## RbMn2P2H [I4mm], element: Mn
PBEsol+U+V results
mean Hubbard parameter U from linear-response calculations: 5.69 eV
average metal–ligand intersite Hubbard V from linear response: 0.36 eV
fraction of d character at the top of the valence band in PBEsol+U+V: 26 %

## MnWCl5 [P-6], element: W
PBEsol+U+V results
mean Hubbard parameter U from linear-response calculations: 3.03 eV
average metal–ligand intersite Hubbard V from linear response: 0.13 eV
fraction of d character at the top of the valence band in PBEsol+U+V: 63 %

## O3-potassium chromite, element: Cr
PBEsol+U+V results
mean Hubbard parameter U from linear-response calculations: 6.38 eV
average metal–ligand intersite Hubbard V from linear response: 0.99 eV
fraction of d character at the top of the valence band in PBEsol+U+V: 18 %

## chromium(III) vanadate [I41md], element: Cr
PBEsol+U+V results
mean Hubbard parameter U from linear-response calculations: 7.11 eV
average metal–ligand intersite Hubbard V from linear response: 1.44 eV
fraction of d character at the top of the valence band in PBEsol+U+V: 17 %

## Cs7Cu2Cl11 [P-1], element: Cu
PBEsol+U+V results
mean Hubbard parameter U from linear-response calculations: 8.08 eV
average metal–ligand intersite Hubbard V from linear response: 0.13 eV
fraction of d character at the top of the valence band in PBEsol+U+V: 1 %